Simulation summary

At the ωB97X-D3(BJ) level, the gas-phase addition of BCl3 to WOF4 to form W(BCl2O)ClF4 shows a Hirshfeld charge on the W in the product of 0.91 e and a Hirshfeld charge on the B in the product of 0.24 e.